Computed values

Ga2O3 in the amorphous state, O atom (bonded to 3 Ga; 3.42 Å from the defect) at interstitial H (charge +1; as a hydroxyl; nearest metals Ga at 2.5 Å, Ga at 2.5 Å, Ga at 2.6 Å, Ga at 2.8 Å and Ga at 2.8 Å) by r²SCAN (remark: such values missed their lab check; a learned potential made the glass; the sign means little, as η is near 1) -> C_Q(¹⁷O) -4.80 MHz, electric field gradient asymmetry parameter 0.96
tetragonal SnO, interstitial hydrogen atom paired with a vacancy on the oxygen sublattice (H_i–V_O), charge +1, Cs but nearly D2d symmetry, local vibrational mode: the highest of 3 by r²SCAN (remark: the H fills the vacancy) -> harmonic wavenumber 874 cm⁻¹, harmonic frequency calculated in the 72-atom host supercell with one k-point 857 cm⁻¹, harmonic LVM frequency ω after D-for-H substitution at the defect 640 cm⁻¹